Calculated properties

crystal & space group & system & functional & result \\
\hline
Hf4Se3Te5 & P3m1 & iodine incorporated on the tellurium sublattice (site 1 of 5), substitution level 1/15 & PBE+D3(BJ) & substitutional energy -0.5 eV \\
CaC2-type BaO2 & - & (001) face, 16.9-Å-thick slab & optB86b-vdW & theoretical band gap 2.4 eV \\
rock-salt ScN & Fm-3m & (110) surface, 11.1 Å film & DFT (PBEsol) & mean NN distance 2.153 Å; film thickness (nucleus to nucleus) 9.275 Å; closest atom–atom distance 2.099 Å \\
Ga5BAs6 & P3m1 & neutral lithium at an interstitial site, 48-atom supercell & DFT (PBEsol) & maximum change in position of a host atom 0.627 Å \\